## clean molybdenum (110) surface, bis(acetylacetonato)dioxomolybdenum adsorbed on a full inhibitor layer of butanethiol (bound by BuSH → C4H9S* + ½ H2; 5.9 per nm²), lateral cell area: 1.54 nm²
r2SCAN+rVV10 results
shortest distance from the molecule's O to an inhibitor's H: 2.29 Å
precursor Mo height above the top non-hydrogen atom of the undisturbed layer: 2.8 Å
adsorbate net charge from Bader analysis: -0.27 e

## clean ruthenium (0001) surface, tricarbonyl(2,3-dimethylbutadiene)ruthenium adsorbed on a full inhibitor layer of ethanol (bound by EtOH → C2H5O* + ½ H2; 5.7 per nm²), less one molecule per cell,, lateral cell area: 1.57 nm²
r2SCAN+rVV10 results
remark: it binds more strongly between the inhibitors
shortest distance from the molecule's O to an inhibitor's H: 2.66 Å
precursor Ru height above the top non-hydrogen atom of the undisturbed layer: 2.9 Å
adsorbate net charge from Bader analysis: -0.01 e